First-principles data

formula, space group, case, method, result, lab value
Zn2WO4, "C2/c, monoclinic", "Zn-site In, on 1 of 8 sublattice sites", GGA-PBEsol, calculated widest gap in the density of states around E_F 1.043 eV; calculated highest occupied to lowest unoccupied eigenvalue gap 0.000 eV, -
CaMgTaN3, "P2_1/m, monoclinic", "neutral N monovacancy (next to 3 Ca and 3 Ta), 24-atom supercell", HSE, calculated widest gap in the density of states around E_F 0.971 eV; calculated highest occupied to lowest unoccupied eigenvalue gap 0.000 eV, -
Ga12Al9Ge2P19, "P1, triclinic", short dopant–dopant distance, HSE, calculated widest gap in the density of states around E_F 0.921 eV; calculated highest occupied to lowest unoccupied eigenvalue gap 0.710 eV, -
HP2-SiS2, P21/c, "Cr substituting for Si (site 2 of 3), 1 in 12", DD-r²SCANH, calculated widest gap in the density of states around E_F 2.354 eV; calculated highest occupied to lowest unoccupied eigenvalue gap 2.354 eV; total magnetization of the cell 2 μB; max. atomic spin moment m_s 2.299 μB, -
Ga3AlPAs3, "Pmm2, orthorhombic", -, mBEEF, calculated widest gap in the density of states around E_F 1.507 eV; calculated highest occupied to lowest unoccupied eigenvalue gap 1.507 eV, -
lanthanum oxyorthosilicate, "P2_1/c, monoclinic", -, AM05, calculated widest gap in the density of states around E_F 4.618 eV; calculated highest occupied to lowest unoccupied eigenvalue gap 4.618 eV, "optical gap 4.94 eV (undoped, indirect-allowed Tauc plot, diffuse reflectance)"
Y3ScO6, "R-3, rhombohedral", "Y-site Mn, with 8.33% manganese", DSH, calculated widest gap in the density of states around E_F 5.280 eV; calculated highest occupied to lowest unoccupied eigenvalue gap 5.280 eV; total magnetization of the cell 4 μB; max. atomic spin moment m_s 3.677 μB, -
Fr2AgBiCl6, "Fm-3m, cubic", -, HSE, calculated widest gap in the density of states around E_F 2.885 eV; calculated highest occupied to lowest unoccupied eigenvalue gap 2.885 eV, -